Within HSE06, a (110)-oriented Sc5Co2 surface (C2/c) (10.8 Å slab) is found to have a near-Fermi-level density of states (DOS, window half-width ≈ 0.2 eV) of 0.632 states/eV per atom.